Simulation summary

With r2SCANh, we obtain for monoclinic Pb15PtZr4Ti12O48 (space group Cm) a computed VBM–CBM gap of 3.21 eV.